Y$_{2}$Pd$_{6}$B [Fm$\bar{3}$m] | PBEsol | DOS near E$_{F}$ (about ±0.4 eV): 0.415 states/eV per atom
Ba3SrSi6 [Amm2] | HSE06 | DOS near E$_{F}$ (about ±0.4 eV): 0.373 states/eV per atom
MgRh2Zn3 [P21/m], (010) surface, 8.1 Å film | HSE06 | theoretical band-gap energy: 0.00 eV
SrRhAs [P6$_{3}$/mmc], La$_\text{Sr}$, 1 in 8 | r²SCAN+SOC | DOS near E$_{F}$ (about ±0.4 eV): 0.747 states/eV per atom
CoNiTe$_{4}$ (010) surface [C2/m], 5.7 Å film | AM05 | work function Φ: 4.64 eV
Ca$_{5}$Ag$_{4}$Zn (101) surface [P4/mmm], 7.2 Å film | r²SCAN+rVV10 | specific surface energy: 0.90 J/m²
Na$_{2}$UTeO$_{7}$ [Ama2], Pb$_\text{Na}$ (8-fold site), 1 in 8 | PET-OMat-S (machine-learned potential) | energy of substitution: 1.05 eV
Y$_{2}$ZnSi [C2/m] | r²SCAN+D3(BJ) | DOS near E$_{F}$ (about ±0.4 eV): 0.447 states/eV per atom
In2Ga2Al3Sb7 [Imm2], B substituting for Al (site 1 of 2), 1 in 6 | HSE06 | theoretical largest E$_{g}$ near the Fermi energy: 0.912 eV | theoretical energy gap between occupied and unoccupied states: 0.912 eV
AuTe2Cl [Cm], (010) surface, 6.0 Å film | r2SCAN | specific surface energy: 0.39 J/m²
TiRu$_{3}$Al$_{2}$ [P4/mmm], neutral Al$_\text{Ti}$, 24-atom cell | r2SCAN | DOS near E$_{F}$ (about ±0.4 eV): 0.642 states/eV per atom
Y$_{2}$AuSi$_{2}$ (100) surface [P4/mbm], 10.2 Å film | BLYP | work function Φ: 2.83 eV
CaCu$_{2}$In (001) surface [Pmma], 14.3 Å film | HSE06 | DOS near E$_{F}$ (about ±0.2 eV): 0.398 states/eV per atom
anticotunnite magnesium silicide (001) surface, 4.0 Å film | HISS | theoretical E$_{g}$^dir: 0.407 eV; vs experimental value: bulk Mg2Si (antifluorite, Fm-3m): smallest direct gap 2.27 eV (E0 transition at k = 0, tentative assignment, electroreflectance)
rutile VO2 [P42/mnm] | PBEsol | magnetic moment per atom: 0.33 μB per atom
Mg$_{3}$Zn$_{4}$S$_{2}$Se$_{5}$ [R3m], neutral V$_\text{Mg}$ (next to 1 S and 3 Se), 42-atom cell, from the pure elements | LDA (remark: doubtful: it includes the strain energy of another functional's geometry) | energy of formation: 5.10 eV
Zr$_{2}$Nb$_{2}$CN [P4mm], neutral V$_\text{Zr}$ (next to 1 N), 24-atom cell, from the pure elements | r2SCAN | energy of formation: 2.94 eV
HfSn3S3Se5 [P3m1] | r²SCAN+D3(BJ) | theoretical largest E$_{g}$ near the Fermi energy: 0.773 eV | theoretical energy gap between occupied and unoccupied states: 0.773 eV
Zr$_{3}$RuZn$_{2}$ [P$\bar{3}$m1], neutral Zn$_\text{Ru}$, 36-atom cell | BLYP | theoretical energy gap between occupied and unoccupied states: 0.000 eV
Mg$_{3}$La$_{4}$Co$_{2}$ (110) surface [P2/m], 9.9 Å film | r2SCAN | DOS near E$_{F}$ (about ±0.2 eV): 0.869 states/eV per atom
1T-HfTe2 [P-3m1] | LDA+SOC | DOS near E$_{F}$ (about ±0.4 eV): 0.318 states/eV per atom
Hf$_{4}$AuZnC$_{2}$ [P$\bar{6}$m2], neutral V$_\text{Hf}$ (site 1 of 2), 32-atom cell, from the pure elements | PET-OMAD-S (machine-learned potential) | energy of formation: 4.81 eV
Ca2SCl2 [R-3m], sheet, 1 layer | sX-LDA | theoretical E$_{g}$^dir: 4.993 eV
FePd5 [Cmmm], (010) surface, 22.9 Å film | r2SCAN (remark: doubtful: it includes the strain energy of another functional's geometry) | specific surface energy: 1.60 J/m²